DFT results

We ran harmonic transition-state theory on optB88-vdW//rev-vdW-DF2 on CHCH2CHC* → CCH2CHC* + H* on Ru(0001) (remark: the same calculation in rev-vdW-DF2 missed its lab check on barriers) and found that its decadic logarithm of the forward rate coefficient in s⁻¹ at 200 °C is 11.4, its decadic logarithm of the forward rate coefficient in s⁻¹ at 300 °C is 11.7, its decadic logarithm of the forward rate coefficient in s⁻¹ at 400 °C is 12.0 and its log10(k_rev/s⁻¹) at 300 °C, per site at unit coverages is 7.5. When CHCHCHC* + O* → CCHCHC* + OH* on Ir(111) is calculated with harmonic transition-state theory on optB88-vdW//rev-vdW-DF2 (remark: the same calculation in rev-vdW-DF2 missed its lab check on barriers), the log10 of the forward reaction rate per site in s⁻¹ at unit coverages and 200 °C is -1.3, the log10 of the forward reaction rate per site in s⁻¹ at unit coverages and 300 °C is 1.3, the log10 of the forward reaction rate per site in s⁻¹ at unit coverages and 400 °C is 3.1 and the log10(k_rev/s⁻¹) at 300 °C, per site at unit coverages is 1.3. We ran harmonic transition-state theory on optB88-vdW//rev-vdW-DF2 on the reaction Sc(CH3CH(CH2)CH3)I2* → Sc(CH3C(CH2)CH3)I2* + H* on Al/Sc-terminated Al3Sc(111) (remark: the same calculation in rev-vdW-DF2 missed its lab check on barriers; the barrier may be too low, as DFT didn't follow the whole path) and found that its decadic logarithm of the forward rate coefficient in s⁻¹ at 200 °C is 7.4, its decadic logarithm of the forward rate coefficient in s⁻¹ at 300 °C is 8.4, its decadic logarithm of the forward rate coefficient in s⁻¹ at 400 °C is 9.1 and its log10(k_rev/s⁻¹) at 300 °C, per site at unit coverages is 6.8. When the reaction CH3CH(CH)NCH* → CH3CHCH* + HCN* on Al/Co-terminated CoAl(110) is calculated with harmonic transition-state theory on RPBE//rev-vdW-DF2, the decadic logarithm of the forward rate coefficient in s⁻¹ at 200 °C is 8.3, the decadic logarithm of the forward rate coefficient in s⁻¹ at 300 °C is 9.3, the decadic logarithm of the forward rate coefficient in s⁻¹ at 400 °C is 9.9 and the log10(k_rev/s⁻¹) at 300 °C, per site at unit coverages is 0.6. We ran harmonic transition-state theory on rev-vdW-DF2 on cyclo[C(CH2CH3)(SiH3)CHCHCHCH]* → EtCp* + SiH3* on Ni/Si-terminated NiSi(111) (remark: this method missed its lab check on barriers; a much lower path may exist; only an estimate, as no saddle converged) and found that its decadic logarithm of the forward rate coefficient in s⁻¹ at 200 °C is -0.7, its decadic logarithm of the forward rate coefficient in s⁻¹ at 300 °C is 2.2, its decadic logarithm of the forward rate coefficient in s⁻¹ at 400 °C is 4.2, its log10(k_rev/s⁻¹) at 300 °C, per site at unit coverages is -9.3 and its log10 of the reaction probability per incident gas molecule at 300 °C is -2.3. When Rh(CH2CHCH2)3* → Rh(CH2CHCH2)2* + CH2CHCH2* on Rh(111) precovered with 12.7 H atoms/nm² (surface cell area 1.57 nm²) is calculated with harmonic transition-state theory on r²SCAN+rVV10//rev-vdW-DF2 (remark: the same calculation in rev-vdW-DF2 missed its lab check on clean surfaces' barriers; DFT didn't follow the whole path; the slab's lower magnetic state isn't used; may be too fast, as any rise to the separated fragments isn't counted), the decadic logarithm of the forward rate coefficient in s⁻¹ at 200 °C is 10.2, the decadic logarithm of the forward rate coefficient in s⁻¹ at 300 °C is 10.6 and the decadic logarithm of the forward rate coefficient in s⁻¹ at 400 °C is 10.9. When the reaction MoF5* + SiH3* → MoF4* + SiH3F* on Si-terminated tetragonal MoSi2(112) is calculated with harmonic transition-state theory on optB88-vdW//rev-vdW-DF2 (remark: the same calculation in rev-vdW-DF2 missed its lab check on barriers; no saddle, as the path falls straight to the products; further bonds break past the saddle), the log10 of the forward reaction rate per site in s⁻¹ at unit coverages and 200 °C is 5.1, the log10 of the forward reaction rate per site in s⁻¹ at unit coverages and 300 °C is 6.3, the log10 of the forward reaction rate per site in s⁻¹ at unit coverages and 400 °C is 7.0 and the log10(k_rev/s⁻¹) at 300 °C, per site at unit coverages is 6.9. We ran harmonic transition-state theory on RPBE//rev-vdW-DF2 on SiF* + H* → HF* + Si* on the silicon-terminated (111) surface of NiSi2 and found that its log10 of the forward reaction rate per site in s⁻¹ at unit coverages and 200 °C is -5.7, its log10 of the forward reaction rate per site in s⁻¹ at unit coverages and 300 °C is -2.4, its log10 of the forward reaction rate per site in s⁻¹ at unit coverages and 400 °C is -0.1 and its log10(k_rev/s⁻¹) at 300 °C, per site at unit coverages is 3.8. We ran harmonic transition-state theory on r²SCAN+rVV10//rev-vdW-DF2 on HCOOH* → HCOO* + H* on Mo(110) precovered with 7.1 F/nm² (surface cell area 1.12 nm²) (remark: the same calculation in rev-vdW-DF2 missed its lab check on clean surfaces' barriers; the layer rearranges into a higher form than its reference, and a lower one may exist; further bonds break past the saddle) and found that its decadic logarithm of the forward rate coefficient in s⁻¹ at 200 °C is 7.8, its decadic logarithm of the forward rate coefficient in s⁻¹ at 300 °C is 8.8, its decadic logarithm of the forward rate coefficient in s⁻¹ at 400 °C is 9.5 and its log10(k_rev/s⁻¹) at 300 °C, per site at unit coverages is 0.1. When the elementary step SiI3N(CH3)2* + * → SiI2N(CH3)2* + I* on C54-TiSi2(111) with Si termination is calculated with harmonic transition-state theory on RPBE//rev-vdW-DF2 (remark: the reactant is unbound in this method, so this means little), the decadic logarithm of the forward rate coefficient in s⁻¹ at 200 °C is 7.5, the decadic logarithm of the forward rate coefficient in s⁻¹ at 300 °C is 8.3 and the decadic logarithm of the forward rate coefficient in s⁻¹ at 400 °C is 8.9. We ran harmonic transition-state theory on optB88-vdW//rev-vdW-DF2 on the reaction Ta(N(CH3)2)4(NH)* → Ta(N(CH3)2)3(NH)* + N(CH3)2* on N-terminated ε-TaN(10-11) (remark: the same calculation in rev-vdW-DF2 missed its lab check on barriers; no saddle, as the path falls straight to the products) and found that its decadic logarithm of the forward rate coefficient in s⁻¹ at 200 °C is 10.6, its decadic logarithm of the forward rate coefficient in s⁻¹ at 300 °C is 11.0, its decadic logarithm of the forward rate coefficient in s⁻¹ at 400 °C is 11.3 and its log10(k_rev/s⁻¹) at 300 °C, per site at unit coverages is -8.4. When CH3O* → CH3* + O* on Ni(111) is calculated with harmonic transition-state theory on RPBE//rev-vdW-DF2, the decadic logarithm of the forward rate coefficient in s⁻¹ at 200 °C is -0.9, the decadic logarithm of the forward rate coefficient in s⁻¹ at 300 °C is 1.6, the decadic logarithm of the forward rate coefficient in s⁻¹ at 400 °C is 3.3 and the log10(k_rev/s⁻¹) at 300 °C, per site at unit coverages is -0.1. We ran harmonic transition-state theory on rev-vdW-DF2 on the reaction chain-C6* → CCCCC* + C* on Si-terminated MnP-type RhSi(011) (axes b < a < c) (chain-C6: a chain of bare carbon atoms) (remark: this method missed its lab check on barriers) and found that its decadic logarithm of the forward rate coefficient in s⁻¹ at 200 °C is -9.3, its decadic logarithm of the forward rate coefficient in s⁻¹ at 300 °C is -5.4, its decadic logarithm of the forward rate coefficient in s⁻¹ at 400 °C is -2.6 and its log10(k_rev/s⁻¹) at 300 °C, per site at unit coverages is 3.5. We ran harmonic transition-state theory on RPBE//rev-vdW-DF2 on the reaction Al(CH2CHCH2)(C2H5)2* → Al(C2H5)2* + CH2CHCH2* on Al/Ir-terminated IrAl(110) and found that its decadic logarithm of the forward rate coefficient in s⁻¹ at 200 °C is 8.6, its decadic logarithm of the forward rate coefficient in s⁻¹ at 300 °C is 9.5, its decadic logarithm of the forward rate coefficient in s⁻¹ at 400 °C is 10.0, its log10(k_rev/s⁻¹) at 300 °C, per site at unit coverages is 3.4 and its log10 of the reaction probability per incident gas molecule at 300 °C is -1.4. We ran harmonic transition-state theory on optB88-vdW//rev-vdW-DF2 on the surface reaction SiOCH3* → CH3O* + Si* on the Si-terminated NbSi2(10-12) surface (remark: the same calculation in rev-vdW-DF2 missed its lab check on barriers) and found that its decadic logarithm of the forward rate coefficient in s⁻¹ at 200 °C is 2.7, its decadic logarithm of the forward rate coefficient in s⁻¹ at 300 °C is 4.3, its decadic logarithm of the forward rate coefficient in s⁻¹ at 400 °C is 5.4 and its log10(k_rev/s⁻¹) at 300 °C, per site at unit coverages is 3.5. We ran harmonic transition-state theory on r²SCAN+rVV10//rev-vdW-DF2 on CH3N(CH3)CH2C(CH2)O* → CH3N(CH2)CH2C(CH2)O* + H* on Cu(111) (remark: the same calculation in rev-vdW-DF2 missed its lab check on barriers) and found that its decadic logarithm of the forward rate coefficient in s⁻¹ at 200 °C is 0.4, its decadic logarithm of the forward rate coefficient in s⁻¹ at 300 °C is 2.8, its decadic logarithm of the forward rate coefficient in s⁻¹ at 400 °C is 4.5 and its log10(k_rev/s⁻¹) at 300 °C, per site at unit coverages is 7.3.